First-principles data

* cubic WCu3O6 (Pa-3): r²SCAN crystal density 6.69 g cm⁻³, energy relative to competing phases 32 meV/atom, cohesive energy (E_coh) 5.03 eV per atom [expt.: density 6620 kg/m³, or 6.62 g/cm³]
* monoclinic SrHfP2O8 (C2/m): r²SCAN crystal density 4.55 g cm⁻³, energy relative to competing phases 9 meV/atom, cohesive energy (E_coh) 6.22 eV per atom
* cubic neodymium ruthenate (Fd-3m), no spin: r²SCAN crystal density 7.23 g cm⁻³, DOS at E_F 0.833 per eV per atom
* monoclinic zinc metagermanate (C2/c): r²SCAN crystal density 5.53 g cm⁻³, energy relative to competing phases 35 meV/atom, cohesive energy (E_coh) 4.51 eV per atom
* CaNdTe2 (P4/nmm): r²SCAN crystal density 5.68 g cm⁻³, energy relative to competing phases -2 meV/atom, DOS at E_F 0.22 per eV per atom
* triclinic AuSb15Si16Te48 (P1): r2SCAN+rVV10 crystal density 5.54 g cm⁻³, energy relative to competing phases 8 meV/atom, cohesive energy (E_coh) 3.16 eV per atom, DOS at E_F 0.13 per eV per atom
* orthorhombic Sn7Ti3O20 (Cmmm): r2SCAN+rVV10 crystal density 6.22 g cm⁻³, energy relative to competing phases 28 meV/atom, cohesive energy (E_coh) 5.55 eV per atom
* tetragonal PtCo8 (I4/mmm): r2SCAN+rVV10 crystal density 10.86 g cm⁻³, energy relative to competing phases 35 meV/atom, cohesive energy (E_coh) 5.13 eV per atom, DOS at E_F 0.72 per eV per atom
* tetragonal Bi2Ca2Sr2O (I4/mmm): r2SCAN+rVV10 crystal density 5.78 g cm⁻³, energy relative to competing phases -55 meV/atom, cohesive energy (E_coh) 4.13 eV per atom
* monoclinic ZnAu2Ag2 (C2/c): r²SCAN crystal density 13.40 g cm⁻³, energy relative to competing phases 34 meV/atom, cohesive energy (E_coh) 2.91 eV per atom, DOS at E_F 0.27 per eV per atom
* cubic In2Ag (Fm-3m): r²SCAN crystal density 7.74 g cm⁻³, energy relative to competing phases -20 meV/atom, cohesive energy (E_coh) 2.62 eV per atom, DOS at E_F 0.34 per eV per atom
* rhombohedral WZr3N6 (R3): r²SCAN crystal density 7.14 g cm⁻³, cohesive energy (E_coh) 6.77 eV per atom